formula  system  functional  remark  reduction of the lattice thermal conductivity at 300 K [%]  added thermal resistivity at 300 K [m K/kW]
periclase (MgO)  Na in an interstitial position, +1 charge state, 1 × 10²⁰ defects per cm³, excluding phonon scattering by free carriers  HSE06 (partly with r2SCAN force constants) + T-matrix and Boltzmann transport  the same calculation in r2SCAN missed its lab check on dopants that give free carriers; the defect's scattering is probably a little low; may not be converged in the phonon mesh  36  10